Simulation summary

[HISS] MnPt3O8, neutral O vacancy (next to 1 Mn and 2 Pt) in a sheet, 36-atom cell (remark: not the ground state): ionization potential = 8.67 eV
[MACE-MPA-0 (machine-learned potential)] CaYSe2 (#123): bulk modulus = 62 GPa
[HISS] Sc2Ni2Zn, slab cut parallel to the (010) plane, about 8 Å thick (on the ordered crystal's own axes), with Pt for the outermost Ni: net magnetic moment = 0.09 μB per atom
[HSE06] Y2ZrZn3 (P-3m1), (10-10) surface, 12.6 Å film: work function = 3.09 eV
[r²SCAN] Zr2PtAu3 (#99), hafnium replacing zirconium (Hf_Zr) (next to 6 Au and 4 Pt), 1 in 8: substitution energy = 0.01 eV
[sX-LDA] HgIn2PbCl4 (#12), (010) surface plane, 10.8 Å film: ionization potential = 5.45 eV
[HSE06] Ta4NbMo3 (Pmmm), neutral Mo-on-Ta antisite (next to 4 Mo and 4 Nb), 32-atom cell, from the pure elements (remark: doubtful: it includes the strain energy of another functional's geometry): formation energy = -0.22 eV
[LDA] TiTaSi (#157) (remark: doubtful: the average over energy may be far from the value at the Fermi level itself, and can even change the other way): density of states within about 0.4 eV of the Fermi level = 0.790 states/eV per atom
[SevenNet-l3i5 (machine-learned potential)] double perovskite Ca2AlTaO6: shear modulus (Hill average) = 92.33 GPa, Young's modulus (Hill average) = 236.2 GPa, Poisson's ratio (Hill average) = 0.279, longitudinal speed of sound in a polycrystal = 7.337 km/s, transverse speed of sound in a polycrystal = 4.062 km/s, elastic Debye temperature = 598.7 K
[PET-OMAD-S (machine-learned potential)] Ta2NbSi2 (#127): formation energy = -0.67 eV per atom
[PBEsol] PbSn2SSe2 (I4/mmm), (110) surface, 5.9 Å film: ionization potential = 4.08 eV
[HSE03] LiY (Cmmm): computed band gap = 0.00 eV